Simulation summary

## Mg4Pd2GaAl [P-6m2]
r2SCAN+SOC results
density of states within about 0.2 eV of the Fermi level: 0.302 states/eV per atom

## CuMg4Zn [I422]
HSE12s results
remark: doubtful
density of states within about 0.2 eV of the Fermi level: 0.263 states/eV per atom